Compound, Space group, Case, Functional, Remark, Result
MnLi₂Br₅, Cm, "substitutional Ti impurity at the Mn site (Ti_Mn), substituted fraction x = 1/4", DFT (PBEsol), -, energy of substitution -2.36 eV
AgAl3As2Te2, P-4m2, -, DFT (LDA), doubtful: the result may owe much to the strain of another method's geometry, calculated band gap 0.71 eV